According to r2SCAN+rVV10 on r2SCAN geometries, the recoil ejection of OH from the surface of rearranged form of amorphous InGaZnO4 with OH (kick along the outward normal to the group OH as a whole, which has 1 O-Ga bond to the surface and whose O lies 1.33 Å below the highest atom, 1.16 nm² cell at 0 K) (remark: not checked against measurements; a learned potential made the glass) has an E<sub>removal</sub> (neutral OH to infinite separation, unrelaxed) of 4.66 eV.
According to PBEsol ΔSCF on r2SCAN+rVV10 geometries, a C atom (in C12H16HfN; bonded to H, 2 C and Hf; one of 8 alike) of the adsorbed product of the step O-Hf(MeCp)2(OMe)* + NH3 → O-Hf(MeCp)2(NH2)* + MeOH (earlier: Hf(MeCp)2Me(OMe) binds at O-H and loses Me as CH4) on α-cristobalite SiO<sub>2</sub>(101) surface with 4.9 single silanol groups per nm² (coverage 0.61 per nm²) (remark: its lab check passed, but had no case like this; the product may have lower forms) has a C 1s BE (vs. E<sub>vac</sub> of the adsorbate-free surface, one-point calibration to experiment) of 290.20 eV.